{"compound": "clean β-Ga2O3(010) slab", "system": "Hf atom (in Cl3Hf; bonded to 3 Cl, and to 3 O of the surface) of reacted HfCl4 (split into Cl3Hf (on Ga and O) and Cl (on Ga)), surface concentration Γ = 0.73 nm⁻²", "method": "HSE06 ΔSCF on r²SCAN+rVV10 geometries", "remark": "its lab check passed, but had no case like this; the surface is metastable, as it has a lower form; its calibration, in a metal, may not carry over; other products may be lower; less sure for a transition metal in a compound", "binding energy Eb of the hafnium 4f7/2 level with respect to the vacuum level of the surface without adsorbates (calibrated to one measured line) [eV]": 22.25}
{"compound": "W substituting for Ir at the Σ3 (112)[1-10] symmetric tilt grain boundary in IrAl with the CsCl structure", "system": "areal solute density 1/0.88 nm⁻²", "method": "DFT (r2SCAN)", "remark": "not checked against measurements", "minimum segregation energy over all sites, relative to a substitutional site in bulk IrAl (negative if bound) [eV]": -0.13}
{"compound": "reaction MoO2(acac)2* → MoO2(CH3C(O)CC(CH3)O)(acac)* + H* on Mo(110) precovered with 9.1 CO per nm²", "system": "1.75 nm² cell, acac: acetylacetonate", "method": "RPBE//rev-vdW-DF2", "remark": "the reactant is unbound in this method, so this means little", "forward activation barrier from the adsorbed reactant [eV]": 1.50}
{"compound": "am-In2O3", "system": "O atom (bonded to 3 In; 3.96 Å from the defect) at interstitial H (charge -1; as H on metal; nearest metals In at 1.9 Å, In at 2.7 Å, In at 2.9 Å, In at 3.1 Å and In at 3.2 Å)", "method": "DFT (r2SCAN)", "remark": "not checked against measurements; a learned potential made the glass; usually not the lowest form at this charge; without the cell's charged background, about 0.2 eV higher per unit of positive charge; with the core hole its sign may differ", "initial-state O 1s binding energy relative to the average for oxygen in the defect-free film [eV]": -0.38, "initial-state contribution to the O 1s binding energy shift, referenced to the same atom with no defect present [eV]": -0.14}
{"compound": "the reaction Ti(cyclo[CCHCHCHCH])* → Ti* + cyclo[CCHCHCHCH]* on Al-terminated γ-TiAl(110) precovered with 15.3 Al per nm²", "system": "1.37 nm² cell", "method": "harmonic transition-state theory on RPBE//rev-vdW-DF2", "remark": "the barrier may be far too high, as the path may not begin at the reactant's lowest pose; only an estimate, as no saddle converged", "log10 of the site-normalized backward rate constant in s⁻¹ at unit coverages, 300 °C": 11.3}
{"compound": "gaseous BMe2(NMe2)", "system": "name: (dimethylamino)dimethylborane", "method": "G0W0@ωB97X-D3(BJ)//ωB97X-D3(BJ)", "IE of occupied level 1, numbered from the top with degenerate levels merged [eV]": 9.3, "IE of occupied level 2, numbered from the top with degenerate levels merged [eV]": 10.8, "IE of occupied level 3, numbered from the top with degenerate levels merged [eV]": 12.2, "IE of occupied level 4, numbered from the top with degenerate levels merged [eV]": 12.9, "IE of occupied level 5, numbered from the top with degenerate levels merged [eV]": 13.3, "IE of occupied level 6, numbered from the top with degenerate levels merged [eV]": 13.6}
{"compound": "pristine GaAs(110)", "system": "etch step CH3Cl(g) → CH3 (on 1 As) + Cl (on 1 Ga) (CH3Cl breaking its C-Cl bond), periodic slab with a lateral area of 1.35 nm²", "method": "r²SCAN+rVV10", "remark": "its k-points omit Γ, so the gap may be too wide", "HOMO level of the slab before the etch step (E_vac = 0) [eV]": -5.54, "slab conduction band minimum (CBM) including surface states, relative to vacuum, before reaction [eV]": -3.86}
{"compound": "reaction Hf(N(CH3)2)3* → Hf(N(CH3)2)2* + N(CH3)2* on Si-terminated HfSi(210) (axes b < c < a)", "method": "optB88-vdW//rev-vdW-DF2", "remark": "the same calculation in rev-vdW-DF2 missed its lab check; the saddle has no imaginary mode on a rigid slab", "forward activation barrier from the adsorbed reactant [eV]": 1.34}
{"compound": "α-cristobalite SiO2(101) with 4.9 single silanols per nm²", "system": "O atom (bonded to C and In; accepting 2 H bonds from O) of intact adsorbed InMe2(OiPr), coverage 0.61 per nm²", "method": "PBEsol ΔSCF on r²SCAN+rVV10 geometries", "remark": "not checked against measurements; at best metastable, as a reacted form is lower", "core-level O 1s binding-energy shift (relative to O bonded to C and In in gaseous InMe2(OiPr)) [eV]": 0.79}
{"compound": "hydroxylated α-Al2O3 substrate, (0001) face, bridging OH site density 15.3 nm⁻²", "system": "reaction O-AlEt2* + OH → O-AlEt(OH)* + Et (ligand's substitution by a radical; following O-H* + AlEt3 → O-AlEt2* + C2H6; the grafted Al is bonded to one O and one OH of the surface), 1.37 nm² slab cell", "method": "ωB97M-V//r²SCAN+rVV10", "remark": "not checked against measurements; an electron probably moves on adsorption; the surface has already gained unpaired spins", "reactant adsorption energy (negative if bound) [eV]": -2.06}
{"compound": "freestanding ZrO2 membrane with (011) faces and 8 cation layers, derived from the polar oIII polymorph (Pca2_1)", "system": "polar c axis, 1 NH substituting for O per face in a 38 Å² surface cell", "method": "r²SCAN+rVV10", "remark": "not checked against measurements; it may have no barrier to the lower form; only metastable", "mean N–cation bond distance, N with 4 cation neighbors, film interior [Å]": 2.14, "average Bader charge of N coordinated by 4 cations in the film interior [e]": -1.67}
{"compound": "cubic SiC", "space_group": "F-43m", "system": "interstitial F at the core of the 30° Shockley partial dislocation with Si core atoms, Burgers vector 1/6⟨112⟩, line along ⟨110⟩, glide plane (111), core structure: glide set, with its core atoms paired along the line, one defect per 12.3 Å of line", "method": "DFT (r2SCAN)", "remark": "this method missed its lab check in Si", "binding energy to the dislocation in charge state +1 (positive = attractive) [eV]": 3.72}